DFT results

crystal; space group; system; method; remark; result
TaNbN; P31m, trigonal; chlorine substitutional on nitrogen (site 2 of 2), 1/9 substitution; DFT-r2SCAN; doubtful; substitution energy 5.96 eV
RhPtO₄; Cmmm, orthorhombic; -; DFT-PBE; without LO-TO splitting; highest zone-center phonon 715 cm-1